DFT results

Cs2TeO4 (#62); r2SCAN; calculated density: 4.54 g/cm3; E_hull (compound itself excluded from the hull): -115 meV atom⁻¹; cohesive energy Ec: 3.67 eV atom⁻¹
pyrite-type CdSe2 (Pa-3); r²SCAN+rVV10; formation enthalpy: -0.46 eV atom⁻¹
PbCu2O4 (I41/a); r2SCAN; shear modulus of elasticity: 32 GPa; Young's modulus (Y): 87 GPa
Co7Ge (#12); r2SCAN; theoretical energy band gap: 0.00 eV
LaCuAl3 (P21/m); r2SCAN; calculated density: 4.79 g/cm3; E_hull (compound itself excluded from the hull): 36 meV atom⁻¹; cohesive energy Ec: 4.20 eV atom⁻¹; electronic DOS g(EF): 0.27 per eV per atom
LiAgF4 (I-4); HSEsol; volume per atom: 15.2 Å^3/atom
HfZrC2 (P4/mmm); r2SCAN; calculated density: 9.54 g/cm3; E_hull (compound itself excluded from the hull): 5 meV atom⁻¹; cohesive energy Ec: 7.88 eV atom⁻¹; electronic DOS g(EF): 0.12 per eV per atom
Mo3VO8 (#1); r2SCAN; net magnetization: 0.00 μB/atom
Co9Fe7 (#221); r2SCAN; bulk modulus B0: 201 GPa
(0 0 1)-oriented LiSr15O32 surface (#8); r2SCAN (remark: perhaps lowered by a distortion); surface energy per unit area: 0.34 J m-2
TaScCd2O6 (#163); HSEsol; volume per atom: 12.3 Å^3/atom
Mo15FeMg8O32 (#166); r²SCAN+U; theoretical energy band gap: 1.40 eV
(0001)-oriented Pt3Re surface (#166), sites: 2; RPA, on RPBE's structures; CO adsorption energy (RPA): -0.94 eV
LiB5C27N4 (Pmm2); r2SCAN; formation enthalpy: -0.29 eV atom⁻¹
Fe10Pt17Al3 (P-1); r2SCAN; net magnetization: 1.20 μB/atom
Al5GeP4 (I-4), (130) surface; PBEsol; surface energy per unit area: 0.80 J m-2